Computed values

When tetragonal W3FeCo4 (space group I4/mmm) is calculated with MACE-MPA-0 (machine-learned potential), the shear modulus (Hill average) is 104.1 GPa, the Young's modulus (Hill average) is 272.9 GPa, the highest zone-centre vibration of the computed cell is 232.1 cm⁻¹, the Poisson's ratio (Hill average) is 0.311, the longitudinal speed of sound in a polycrystal is 5.202 km/s and the transverse speed of sound in a polycrystal is 2.723 km/s.